Simulation summary

W substituting for Al at the Σ3 (112)[1-10] symmetric tilt grain boundary in L12 Al3Sc, 0.61 solute atoms per nm² by GGA-PBEsol (remark: not checked against measurements) -> minimum E_seg with respect to an equivalent bulk Al3Sc site (negative if bound) -0.50 eV